Simulation summary

formula & symmetry & system & functional & remark & isotropic hfcc a(³¹P) [MHz] & ³¹P anisotropic hyperfine coupling constant b (A∥ = a + 2b) [MHz] \\
\hline
zinc-blende GaP & F-43m & S on P's site next to a vacancy of Ga, charge -1, spin 1/2, about Cs symmetry, nucleus: P with 4 Ga at 2.36 to 2.38 Å, 3.97 Å from the atom with the most spin, mean of 2 alike & hybrid DFT (HSE06) & the isotropic part lacks core polarization & 13.7 & 8.40 \\
ZB InP & - & Mg–vacancy defect pair (MgIn–VP), charge +1, spin 1/2, about C3v symmetry, nucleus: P with 4 In at 2.52 to 2.59 Å, 2.52 Å from the atom with the most spin, mean of 6 alike & hybrid DFT (HSE06) & this charge is never the stable one; the isotropic part lacks core polarization & 12.2 & 5.19 \\